DFT results

the reaction IrF* → Ir* + F* on Ir(111) precovered with 3.9 CO per nm² (A = 1.03 nm²) was studied in RPBE//rev-vdW-DF2 (remark: the top lies below the separated reactants or products), where its Ea from the adsorbed reactant equals 1.45 eV, its reverse barrier referenced to the products adsorbed separately equals -0.11 eV and its transition-state energy relative to that on the clean surface, both referenced to the gas phase equals 0.50 eV.
Within DFT (r2SCAN), fluorine trapped by the silicon vacancy in cubic Ni3Si in Pm-3m (F coordination: 12 Ni, incl. E_f(V_Si) vs. elemental Si, F source: F2 gas) (remark: not checked against measurements; it has a very soft mode at the vacancy, so its vibrations are rough) is found to have a heat of solution with zero-point correction of 2.48 eV.
Within PBEsol (partly with r2SCAN force constants) + T-matrix and Boltzmann transport, Al replacing C (AlC) in 4H-SiC (4H structure, h site of the C sublattice, defect charge -1, scattering by free carriers omitted, mean over directions) (remark: the same calculation in r2SCAN missed its lab check on dopants that give free carriers; the defect's scattering is probably a little low; rough, as it's largely extrapolated to long waves; from a small supercell, whose images affect the defect strongly) is found to have a lattice thermal conductivity κL (300 K, 1e21 defects/cm³) of 77.1 W m⁻¹ K⁻¹.
The band of the antisymmetric Mo-O stretch of O bonded to Mo (one mode per cell) at the reacting site after the step N-H* + MoO2Cl2 → N-MoO2Cl* + HCl on Si(100)-(2×1):H,NH2 (one of each per dimer, NH2 at the same end of every dimer in a row) (simulation cell of 1.2 nm²) was studied in DFT (PBEsol) (remark: the product may have lower forms), where its average length of the bonds undergoing the stretching vibration equals 1.707 Å.
Nb lattice-matched in-plane to an Pt(110) substrate was studied in rev-vdW-DF2 (remark: the same calculation in r2SCAN+rVV10 missed its lab check on wetting; the program warned about an electronic state), where its −E_ads per atom for the first monolayer, relative to free atoms (positive = bound) equals 8.22 eV.
Within rev-vdW-DF2, adsorbed Ti(C2H4)Br3 on Al-terminated Al3Ti(110) (remark: this method missed its lab check) is found to have an E_form using solid Ti and HBr, CH4 and H2 gases as references of -4.01 eV.
A Ga atom (bonded to 6 O; 2.64 Å from the defect) at interstitial H (charge -1; as a hydroxyl; nearest metals Ga at 2.4 Å, In at 2.5 Å, Ga at 2.6 Å, In at 2.6 Å and In at 2.7 Å) in amorphous oxide of In and Ga in the atomic ratio 2:1 was studied in HSE06 on r2SCAN geometries (remark: such values missed their lab check; a learned potential made the glass; metals trap two of the electrons, and in HSE06 such forms are almost never as stable as charge +1), where its C_Q(⁷¹Ga) equals 12.1 MHz.
Within DFT (r2SCAN), yttrium-doped HfO2 in the polar Pca2_1 phase, Y on 6.25% of cation sites with compensating V_O on 1.56% of O sites (film orientation (001), -1% biaxial strain, Hf30Y2O63 simulation cell, one quasi-random structure) (remark: not checked against measurements) is found to have a calculated energy gap (counting any defect levels) of 3.91 eV.
orthorhombic La4C2Cl5 in Immm (relaxed using the r2SCAN functional, a the shortest axis and c the longest) was studied in LAK + Boltzmann transport with a constant mean free path (remark: not checked against measurements; without dispersion, so weakly bound layers or chains may lie too far apart), where its transverse orbital magnetoresistance Δρ/ρ at Bλ = 100 T nm (averaged over three axes) equals 0.83 %, its transverse orbital magnetoresistance Δρ/ρ at Bλ = 1000 T nm (averaged over three axes) equals 52 %, its longitudinal Lorentz-force magnetoresistance Δρ/ρ0 (three-axis mean, B × mean free path = 100 T nm) equals 0.35 % and its longitudinal Lorentz-force magnetoresistance Δρ/ρ0 (three-axis mean, B × mean free path = 1000 T nm) equals 8.0 %.
Within transition-state theory with Eckart tunneling on PBE0-D3(BJ)//ωB97X-D3(BJ), the gas-phase insertion pathway from SiH4 + SiH2 to Si2H6 (remark: the same calculation in ωB97M-V missed its lab check on rates; part of the path wasn't followed, so the barrier may be higher; overstated, as the saddle lies below the reactants; may be far slower at low pressure) is found to have a log10 k_HPL at 100 °C (k in cm³/molecule/s) of -9.3, a log10 k_HPL at 200 °C (k in cm³/molecule/s) of -9.2, a log10 k_HPL at 300 °C (k in cm³/molecule/s) of -9.2 and a log10 k_HPL at 400 °C (k in cm³/molecule/s) of -9.2.
Within CCSD(T)//ωB97X-D3(BJ), the gas-phase ion-pair formation e⁻ + SH(OiPr) → SH⁻ + OiPr⁺ (rearranged) + e⁻ (remark: not checked against measurements) is found to have a 0 K thermochemical limit for the reaction of 6.03 eV.
Within transition-state theory on RPBE//r2SCAN+rVV10, the reaction O-Zr(NMe2)3* → O-ZrH(NMe2)2* + MeN=CH2 (β-hydride elimination; following O-H* + Zr(NMe2)4 → O-Zr(NMe2)3* + HNMe2; the grafted Zr is bonded to one O and one OH of the surface) on α-cristobalite SiO2(101) surface with a single-silanol density of 4.9 nm⁻² (surface supercell of 1.63 nm²) (remark: not checked against measurements; the products lie above the transition state) is found to have a log10 of the rate constant in s⁻¹ at 100 °C of -9.7, a log10 of the rate constant in s⁻¹ at 200 °C of -5.1, a log10 of the rate constant in s⁻¹ at 300 °C of -2.0 and a log10 of the rate constant in s⁻¹ at 400 °C of 0.1.
Within r2SCAN+rVV10, a gain peak (mostly the bend of NH bonded to two Si; the 3rd highest in wavenumber of 3 such) in the infrared difference spectrum (after less before, reacting groups only, field normal to the surface, 20 cm-1 line width) of the step N-H* + SiH2I2 → N-SiH2I* + HI on β-Si3N4(0001) surface terminated with 6.0 NH2 and 6.0 NH per nm² (simulation cell of 1.5 nm²) (remark: not checked against measurements; the product may have lower forms) is found to have an infrared intensity per cell of a single line as high as the gain peak of 9.6 km/mol.
Within HSE06 on r2SCAN geometries, a Ga atom (bonded to 4 O at 1.85 to 1.88 Å) (the lower in coupling of 2 such) in a-In–Ga–Zn–O with cation ratio In:Ga:Zn = 1:3:2 (quenched, defect-free, sample ID 7) (remark: such values missed their lab check; a learned potential made the glass) is found to have a C_Q(⁷¹Ga) of -15.3 MHz.
an isolated neutral Rb–Pd atom pair (lowest potential curve found, separated-atom asymptote set to zero) was studied in scalar-relativistic r2SCAN (remark: not checked against measurements), where its interaction potential at an internuclear distance of 0.3 Å equals 10240.4 eV, its interaction potential at an internuclear distance of 0.35 Å equals 6934.1 eV, its interaction potential at an internuclear distance of 0.4 Å equals 4928.1 eV, its interaction potential at an internuclear distance of 0.45 Å equals 3469.4 eV, its interaction potential at an internuclear distance of 0.5 Å equals 2491.6 eV and its interaction potential at an internuclear distance of 0.6 Å equals 1396.4 eV.
Within harmonic transition-state theory on r2SCAN+rVV10//rev-vdW-DF2, the reaction CHCHC(CHC)CHC* + O* → CCHC(CHC)CHC* + OH* on Ni(111) (remark: the same calculation in rev-vdW-DF2 missed its lab check on barriers) is found to have a log10(kf/s⁻¹) at 200 °C, per site at unit coverages of 1.2, a log10(kf/s⁻¹) at 300 °C, per site at unit coverages of 3.3, a log10(kf/s⁻¹) at 400 °C, per site at unit coverages of 4.8 and a log10 of the reverse rate constant in s⁻¹ at 300 °C, per site at unit coverages of 4.4.
the gas-phase reaction HfCpCl3 + SiH(OSiH3)3 → HfHCl3 + Si(OSiH3)3(cyclo[CHCHCHCHCH]) (second reactant: a molecular model of a hydride; surface modeled: silica) was studied in PBE0-D3(BJ)//ωB97X-D3(BJ) (remark: not checked against measurements; the saddle lies below the separated products; another of the model's groups binds in the highest saddle, which may lie too low), where its activation enthalpy at 298 K relative to the separated reactants on the singlet surface equals 121.8 kJ mol⁻¹.
Within rev-vdW-DF2, CH3C(CH3)NCH/NiSi(111) with mixed Ni/Si termination (remark: this method missed its lab check) is found to have a formation energy w.r.t. CH4(g) + NH3(g) + H2(g) of 2.90 eV.
(tert-butylimido)tris(dimethylamido)tantalum adsorbed on a full inhibitor layer of butanethiol (bound by BuSH → C4H9* + S* + ½ H2; 2.7 per nm²) on bare W(110) surface (1.48 nm² periodic slab, gas held at 10 Pa) was studied in transition-state theory on r2SCAN+rVV10 (remark: not checked against measurements; with estimated vibrations), where its log10 θeq of the intact molecule at 250 °C, neglecting reactions equals -7.9.
Within PBEsol (partly with r2SCAN force constants) + T-matrix and Boltzmann transport, substitutional Cl (ClC) in cubic C in Fd-3m (N_defect = 1e20 cm^-3, charge state +1, free-carrier scattering omitted) (remark: the same calculation in r2SCAN missed its lab check on dopants that give free carriers; from a small supercell, whose images affect the defect strongly; the force constants are rough) is found to have a LTC at 300 K with the defect modelled solely by its mass difference ΔM of 892 W m⁻¹ K⁻¹ and a lattice thermal conductivity κL at 300 K including only the force-constant perturbation of the defect of 517 W m⁻¹ K⁻¹.
Within PBE0-D3(BJ)/SMD//B3LYP-D4, the aqueous cleavage of the Si-F bond of Si(OH)3-F by H3PO4 (3 further explicit waters, etchant at 1 mol/L, associative path) (remark: this method missed its lab check; the change with temperature is unreliable) is found to have a log10 of the reaction rate per bond in 1/s from the Eyring equation at 80 °C with 1 M etchant of 1.5 and a log10 of the reaction rate per bond in 1/s from the Eyring equation at 160 °C with 1 M etchant of 1.4.
Within DFT (PBEsol), Nb in Im-3m (in tension along [110], other stresses relaxed) is found to have a true stress in tension at 1% strain of 0.62 GPa, a true stress in tension at 1.75% strain of 0.94 GPa, a true stress in tension at 2.5% strain of 1.12 GPa, a true stress in tension at 5% strain of 3.41 GPa, a true stress in tension at 7.5% strain of 6.43 GPa and a true stress in tension at 10% strain of 9.89 GPa.
Within ωB97M-V//r2SCAN+rVV10, benzotriazole adsorbed on amorphous HfO2 with 6.7 OH per nm² (adsorbed without dissociation, 0.84/nm²) (remark: not checked against measurements; one small patch, and a learned potential made the glass) is found to have an adsorption energy (negative if bound) of -1.64 eV.
Within DD-PBE0, interstitial F in amorphous Ga-Zn oxide (Ga:Zn = 1:1) (at a site where it rests at charge -1 as a fluoride ion, with F bonded to Zn at 1.97 Å, Zn at 2.08 Å, Zn at 2.25 Å, Fermi level at the conduction band minimum, against ½F2) (remark: a learned potential made the glass; not checked against measurements; one site in one model) is found to have an E_f (q = -1) of -3.83 eV.